{"formula": "cesium palladium hydride (Cs₂PdH₂)", "sg": "No. 58", "case": "(001) facet, film 16.3 angstroms in thickness", "xc": "DFT (PBEsol)", "E_surf [J/m^2]": 0.19}
{"formula": "palladium nickel phosphide (PdNi₂P)", "sg": "No. 63", "case": "(001) facet, film 6.5 angstroms in thickness", "xc": "DFT (PBEsol)", "E_surf [J/m^2]": 2.17}
{"formula": "sodium gold iodide (NaAuI₃)", "sg": "No. 12", "case": "(010) facet, film 8.1 angstroms in thickness", "xc": "DFT (r2SCAN)", "E_surf [J/m^2]": 0.08}
{"formula": "scandium gallium nitride (Sc₃Ga₂N₅)", "sg": "No. 71", "case": "(010) facet, film 8.9 angstroms in thickness", "xc": "DFT (PBEsol)", "E_surf [J/m^2]": 1.06}
{"formula": "strontium copper manganese selenide (SrCuMnSe₃)", "sg": "No. 63", "case": "(110) facet, film 7.5 angstroms in thickness", "xc": "DFT (r2SCAN)", "E_surf [J/m^2]": 0.44}
{"formula": "Nb5W4Al", "sg": "P4/mmm", "case": "(101) surface, 12.7 Å film", "xc": "DFT (r2SCAN)", "E_surf [J/m^2]": 3.19}
{"formula": "magnesium niobium sulfide (MgNb₂S₄)", "sg": "No. 58", "case": "(001) facet, film 6.7 angstroms in thickness", "xc": "DFT (r2SCAN)", "E_surf [J/m^2]": 1.54}
{"formula": "barium silver silicide (BaAgSi)", "sg": "No. 71", "case": "(100) facet, film 4.5 angstroms in thickness", "xc": "BLYP", "remark": "doubtful: it includes the strain energy of another functional's geometry", "E_surf [J/m^2]": 0.51}
{"formula": "Pt3Al", "sg": "Pm-3m", "case": "(311) surface, 4.7 Å film", "xc": "hybrid DFT (HSE06)", "remark": "doubtful: it includes the strain energy of another functional's geometry", "E_surf [J/m^2]": 1.97}
{"formula": "Mg3ZnO4", "sg": "P4/nmm", "case": "(100) surface, 6.0 Å film", "xc": "DFT (PBEsol)", "E_surf [J/m^2]": 2.06}
{"formula": "MgAuIn intermetallic", "sg": "No. 216", "case": "(110) facet, film 11.4 angstroms in thickness", "xc": "DFT (PBEsol)", "E_surf [J/m^2]": 0.89}
{"formula": "WMo₂Cr intermetallic", "sg": "No. 99", "case": "(110) facet, film 6.5 angstroms in thickness", "xc": "r2SCAN+rVV10", "E_surf [J/m^2]": 3.55}
{"formula": "Ti2NiAs", "sg": "P21/m", "case": "(010) surface, 3.6 Å film", "xc": "DFT (LDA)", "remark": "doubtful: it includes the strain energy of another functional's geometry", "E_surf [J/m^2]": 2.28}
{"formula": "Ti₅Mn₄Fe intermetallic", "sg": "No. 123", "case": "(101) facet, film 8.6 angstroms in thickness", "xc": "PET-OMat-S (machine-learned potential)", "E_surf [J/m^2]": 2.29}
{"formula": "LaYRuCu intermetallic", "sg": "No. 216", "case": "(110) facet, film 12.2 angstroms in thickness", "xc": "hybrid DFT (HSE06)", "remark": "doubtful: it includes the strain energy of another functional's geometry", "E_surf [J/m^2]": 0.99}
{"formula": "Ta2NbMo5", "sg": "I4/mmm", "case": "(100) surface, 6.7 Å film", "xc": "hybrid DFT (HSE06)", "remark": "doubtful: it includes the strain energy of another functional's geometry", "E_surf [J/m^2]": 3.24}
{"formula": "rock salt neptunium monoarsenide(001) surface", "case": "film 11.4 angstroms in thickness", "xc": "DFT (r2SCAN)", "E_surf [J/m^2]": 0.67}
{"formula": "Ni₃AgAl₄ intermetallic", "sg": "No. 123", "case": "(110) facet, film 8.1 angstroms in thickness", "xc": "DFT (r2SCAN)", "E_surf [J/m^2]": 1.56}
{"formula": "HfZrPd₄In₂ intermetallic", "sg": "No. 187", "case": "(112̄0) facet, film 8.9 angstroms in thickness", "xc": "DFT (r2SCAN)", "E_surf [J/m^2]": 1.52}
{"formula": "As2 La3 S1(112̄0) surface", "sg": "No. 164", "case": "film 12.8 angstroms in thickness", "xc": "PET-MAD-S 1.6 (machine-learned potential)", "E_surf [J/m^2]": 1.22}
{"formula": "Y₄RhNi intermetallic", "sg": "No. 15", "case": "(001) facet, film 10.1 angstroms in thickness", "xc": "PET-OMat-S (machine-learned potential)", "E_surf [J/m^2]": 0.93}
{"formula": "A-type lanthanum sesquioxide(101̄1) surface", "case": "film 5.9 angstroms in thickness", "xc": "DFT (PBEsol)", "E_surf [J/m^2]": 0.96}
{"formula": "AuAg₅ intermetallic", "sg": "No. 123", "case": "(101) facet, film 11.2 angstroms in thickness", "xc": "DFT (PBEsol)", "E_surf [J/m^2]": 1.18}
{"formula": "Ba5Ag", "sg": "P4/mmm", "case": "(110) surface, 5.9 Å film", "xc": "DFT (PBEsol)", "E_surf [J/m^2]": 0.36}